Calculated properties

rhombohedral VMnCo4Ga2 [R-3m], under biaxial strain of +3% in the (0001) plane, other dimensions fixed
functional: r2SCAN
remark: doubtful
density of states within about 0.4 eV of the Fermi level: 0.637 states/eV per atom
spin polarisation near the Fermi level: 11.10 %
largest spin moment on one atom: 3.479 μB
energy relative to the unstrained cell: 27.84 meV/atom
mean in-plane stress, positive in tension: 11.60 GPa

monoclinic ZnAuAg3 [Cm], Cm site ordering, fraction of unlike pairs = 100%
functional: r2SCAN
density of states within about 0.4 eV of the Fermi level: 0.256 states/eV per atom

orthorhombic ordered TaNiGe0.5Si0.5 [Pmc21]
functional: LDA
density of states within about 0.4 eV of the Fermi level: 0.563 states/eV per atom

orthorhombic Al2TiN3 [Cmmm], cell parameters taken from Sc2TiN3
functional: HSE06
density of states within about 0.4 eV of the Fermi level: 0.168 states/eV per atom